Simulation summary

## one F atom on free-standing graphene with a four-atom hole (one C and its three neighbours) whose 6 rim atoms each carry one H, at the deepest site
r²SCAN+rVV10 results
perpendicular distance to the sheet mid-plane: 1.95 Å
F Bader charge: -0.62 e
magnetic moment on F within the projector augmented-wave sphere: 0.01 μB
shortest distance between the guest F and the C atoms of the sheet: 1.45 Å
maximum displacement magnitude u_max among sheet atoms: 0.38 Å
total spin magnetic moment: 1 μB

## O-terminated TiN(111) (a full O layer at the next N sites) with H on 1/3 of the O atoms, band of the umbrella of CH3 bonded to Si (3 modes per cell) at the reacting site after the step O-H* + SiMe3(NMe2) → O-SiMe3* + HNMe2, slab model with a cell area of 0.9 nm²
r²SCAN+rVV10 results
remark: such values missed their lab check in r2SCAN+rVV10; an idealized termination; the product may have lower forms
mean harmonic wavenumber weighted by IR intensity: 1266 cm^-1
harmonic freq. (deuterated, H → D): 995 cm^-1

## otherwise H-passivated diamond(001)-2×1, reaction H(g) + SiH2Cl* → SiH2* + HCl(g) (abstraction by a radical) at a surface C atom, H on an adjacent C, 1.01 nm² surface cell
HSE06-D3(BJ)//r²SCAN+rVV10 results
remark: not checked against measurements
ΔE_ads before reaction (negative if bound): -0.03 eV
reaction energy from separated reactants to separated products: 0.31 eV
energy change from separated reactants to products still adsorbed on the surface: 0.14 eV
desorption energy of the volatile product: 0.17 eV

## α-aluminium oxide, Pt at an interstitial site, charge -1, spin 1/2, about C1 symmetry, nucleus: Al with 5 O at 1.84 to 1.94 Å, 2.29 Å from the atom with the most spin
DD-PBE0 on HSE06 geometries results
remark: this charge is never the stable one
²⁷Al C_Q: -11.7 MHz
atomic spin population (Voronoi partitioning): 0.073 electrons

## 2H-WSe2 (P63/mmc), P on Se's site, net spin 1 μB at charge 0 and 0 μB at charge -1
DD-r²SCAN results
remark: depends on the cell's size; from an extrapolated curve; such barriers missed their lab check, and real ones can be far lower
E_b,p (classical, CC diagram, q = -1 before capture): 0.43 eV

## hexagonal molybdenum(IV) telluride, Pb-on-Mo substitution
DD-RSH-CAM results
remark: this charge state isn't settled
closest lead–tellurium distance, charge state -2: 2.96 Å
magnitude of the Pb displacement from its lattice site for defect charge -2: 0.11 Å

## amorphous In-Zn oxide (In:Zn = 1:1), O atom (bonded to 2 In and 2 Zn; 3.97 Å from the defect) at an O vacancy with one H 4.2 Å away (charge +1; as H on metal; the missing O was bonded to 3 In and 1 Zn; the metals nearest to the vacant site are In at 2.0 Å, In at 2.3 Å, In at 2.5 Å, Zn at 2.6 Å and Zn at 2.6 Å)
r2SCAN results
remark: not checked against measurements; a learned potential made the glass; without the cell's charged background, about 0.2 eV higher per unit of positive charge; with the core hole its sign may differ
O 1s BE shift (initial state only) vs. mean O BE of the defect-free film: -0.47 eV
defect-induced initial-state shift in the O 1s binding energy of the same atom: -0.01 eV

## rutile germanium oxide, Zn-on-Ge substitution, charge +1, spin 3/2, about C2h symmetry, nucleus: O with 3 Ge at 1.88 to 1.90 Å, 4.8 Å from the atom with the most spin, mean of 2 alike
r²SCAN on HSE06 geometries results
nuclear quadrupole coupling constant of ¹⁷O: 7.69 MHz
atomic spin population (Voronoi partitioning): 0.022 electrons